Computed values

Calculations on in-plane F diffusion along the coincidence interface between Cu(111) and Si-terminated 3C-SiC(111) (13:9 surface unit cells, twist angle 13.9°, in-plane strain in SiC of -1.4% and -1.4%) with PBEsol (remark: the same calculation in r2SCAN missed its lab check; an idealized interface) yield a migration barrier of the F_Cu–V_Cu complex in the [1̄01] direction of 3.10 eV, a migration barrier of the F_Cu–V_Cu complex in the [12̄1] direction of 3.10 eV, an E_m(F_i) along [1̄01] of 1.28 eV and an E_m(F_i) along [12̄1] of 1.28 eV.